Computed values

formula  space group  functional  result  expt.
alpha-MgH₂  -  PBEsol  elastic constant C33 133.6 GPa; elastic constant C44 36.68 GPa; Poisson's ratio (Hill average) 0.239; longitudinal speed of sound in a polycrystal 8.122 km/s; transverse speed of sound in a polycrystal 4.753 km/s; elastic Debye temperature 728.2 K  -
Hf₂Ir  P4/mmm, #123  PBEsol  elastic constant C33 207.6 GPa; elastic constant C44 81.27 GPa; Drude plasma energy (mean over directions) 4.306 eV; Drude plasma energy (in the basal plane) 4.738 eV; Drude plasma energy (along c) 3.275 eV; resistivity times mean free path, ρλ (mean over directions) 11.54 10⁻¹⁶ Ω m²  -
Hg₂Mg₃S₄Se  R3m, #160  PBEsol  elastic constant C33 81.31 GPa; elastic constant C44 14.55 GPa; Poisson's ratio (Hill average) 0.370; longitudinal speed of sound in a polycrystal 4.069 km/s; transverse speed of sound in a polycrystal 1.849 km/s; elastic Debye temperature 214.2 K  -
ScGa3N3As  P3m1  PBEsol  elastic constant C33 189.8 GPa; elastic constant C44 46.34 GPa; Poisson's ratio (Hill average) 0.326; longitudinal speed of sound in a polycrystal 5.977 km/s; transverse speed of sound in a polycrystal 3.035 km/s; elastic Debye temperature 415.2 K  -
Ti₂TaIr  P4₂/mmc, #131  PBEsol  elastic constant C33 377.4 GPa; elastic constant C44 58.98 GPa; Poisson's ratio (Hill average) 0.353; longitudinal speed of sound in a polycrystal 4.927 km/s; transverse speed of sound in a polycrystal 2.350 km/s; elastic Debye temperature 314.0 K  -
CdB₂GeO₆  R-3, #148  PBEsol  elastic constant C33 175.5 GPa; elastic constant C44 47.40 GPa; Poisson's ratio (Hill average) 0.306; longitudinal speed of sound in a polycrystal 6.987 km/s; transverse speed of sound in a polycrystal 3.693 km/s; elastic Debye temperature 576.4 K  -
KInRuH6  P312  r²SCAN  elastic constant C33 49.05 GPa; elastic constant C44 5.50 GPa; Poisson's ratio (Hill average) 0.335  -
SrO  P6₃/mmc, #194  r²SCAN  elastic constant C33 237.9 GPa; elastic constant C44 38.59 GPa; Poisson's ratio (Hill average) 0.270; longitudinal speed of sound in a polycrystal 5.551 km/s; transverse speed of sound in a polycrystal 3.117 km/s; elastic Debye temperature 401.5 K  SrO (Fm-3m): Poisson's ratio = 0.21, longitudinal speed of sound = 5.761 km/s (240 K, Hill average of single-crystal elastic constants); SrO (rock salt, Fm-3m): transverse speed of sound = 3.435 km/s (single crystal, 298 K, Hill average from single-crystal constants, ultrasonic pulse), Debye temperature = 446 K (calorimetric, from very high temperature heat capacity)
MgPd₅Te  P4/mmm, #123  PBEsol  elastic constant C33 189.4 GPa; elastic constant C44 77.66 GPa; Poisson's ratio (Hill average) 0.333; longitudinal speed of sound in a polycrystal 4.729 km/s; transverse speed of sound in a polycrystal 2.368 km/s; elastic Debye temperature 310.1 K  -
MgNiP  P4/nmm, #129  r²SCAN  elastic constant C33 210.3 GPa; elastic constant C44 70.03 GPa; Poisson's ratio (Hill average) 0.275; longitudinal speed of sound in a polycrystal 6.654 km/s; transverse speed of sound in a polycrystal 3.709 km/s; elastic Debye temperature 511.0 K  -
Zr4AuZn3  P4/mmm  PBEsol  elastic constant C33 144.8 GPa; elastic constant C44 65.42 GPa; Poisson's ratio (Hill average) 0.369; longitudinal speed of sound in a polycrystal 4.454 km/s; transverse speed of sound in a polycrystal 2.027 km/s; elastic Debye temperature 258.6 K  -
RbCdInF₆  P312, #149  PBEsol  elastic constant C33 24.20 GPa; elastic constant C44 11.06 GPa; Poisson's ratio (Hill average) 0.327; longitudinal speed of sound in a polycrystal 3.192 km/s; transverse speed of sound in a polycrystal 1.619 km/s; elastic Debye temperature 201.7 K  -
KAgZrF₆  P312, #149  HSE12+SOC  elastic constant C33 18.65 GPa; elastic constant C44 9.36 GPa; Poisson's ratio (Hill average) 0.322; longitudinal speed of sound in a polycrystal 3.064 km/s; transverse speed of sound in a polycrystal 1.571 km/s; elastic Debye temperature 195.8 K  -
SrNiSi  P4/nmm, #129  PBEsol  elastic constant C33 28.34 GPa; elastic constant C44 21.10 GPa; Poisson's ratio (Hill average) 0.195; longitudinal speed of sound in a polycrystal 3.789 km/s; transverse speed of sound in a polycrystal 2.333 km/s; elastic Debye temperature 271.8 K  -
tetragonal scheelite BiVO4  I41/a  PBEsol  elastic constant C33 183.6 GPa; elastic constant C44 47.02 GPa; Poisson's ratio (Hill average) 0.341; longitudinal speed of sound in a polycrystal 5.354 km/s; transverse speed of sound in a polycrystal 2.629 km/s; elastic Debye temperature 377.7 K  -
scheelite SrWO4  I41/a  PBEsol  elastic constant C33 104.6 GPa; elastic constant C44 31.16 GPa; Poisson's ratio (Hill average) 0.306; longitudinal speed of sound in a polycrystal 4.219 km/s; transverse speed of sound in a polycrystal 2.230 km/s; elastic Debye temperature 304.5 K  -
TaCo₂As₂  P-3m1, #164  PBEsol  elastic constant C33 275.9 GPa; elastic constant C44 67.05 GPa; Poisson's ratio (Hill average) 0.354; longitudinal speed of sound in a polycrystal 5.178 km/s; transverse speed of sound in a polycrystal 2.459 km/s; elastic Debye temperature 338.0 K  -
Ni₂CuAl₃  P-3m1, #164  HSE06  elastic constant C33 311.5 GPa; elastic constant C44 67.10 GPa; Poisson's ratio (Hill average) 0.283; longitudinal speed of sound in a polycrystal 6.606 km/s; transverse speed of sound in a polycrystal 3.631 km/s; elastic Debye temperature 523.8 K  -
Ti₃STe₅  P3m1, #156  r2SCAN+rVV10  elastic constant C33 33.81 GPa; elastic constant C44 12.65 GPa; Poisson's ratio (Hill average) 0.230  -
Y₄MgAg  P4/mmm, #123  PBEsol  elastic constant C33 47.30 GPa; elastic constant C44 37.97 GPa; Drude plasma energy (mean over directions) 2.857 eV; Drude plasma energy (in the basal plane) 3.290 eV; Drude plasma energy (along c) 1.685 eV; resistivity times mean free path, ρλ (mean over directions) 13.98 10⁻¹⁶ Ω m²  -
Ru₂PtAl₃  P4/mmm, #123  PBEsol  elastic constant C33 366.3 GPa; elastic constant C44 111.3 GPa; Drude plasma energy (mean over directions) 5.440 eV; Drude plasma energy (in the basal plane) 5.934 eV; Drude plasma energy (along c) 4.286 eV; resistivity times mean free path, ρλ (mean over directions) 11.12 10⁻¹⁶ Ω m²  -
Hf₂CoCuGe₂  P3m1, #156  PBEsol  elastic constant C33 233.9 GPa; elastic constant C44 104.3 GPa; Poisson's ratio (Hill average) 0.260; longitudinal speed of sound in a polycrystal 4.984 km/s; transverse speed of sound in a polycrystal 2.839 km/s; elastic Debye temperature 377.8 K  -
KInO₂  P-3m1, #164  PBEsol  elastic constant C33 204.8 GPa; elastic constant C44 24.11 GPa; Poisson's ratio (Hill average) 0.293; longitudinal speed of sound in a polycrystal 5.344 km/s; transverse speed of sound in a polycrystal 2.890 km/s; elastic Debye temperature 393.8 K  -
TiIr₄Al₃  I4/mmm, #139  PBEsol  elastic constant C33 321.9 GPa; elastic constant C44 127.0 GPa; Poisson's ratio (Hill average) 0.297; longitudinal speed of sound in a polycrystal 5.446 km/s; transverse speed of sound in a polycrystal 2.925 km/s; elastic Debye temperature 405.9 K  -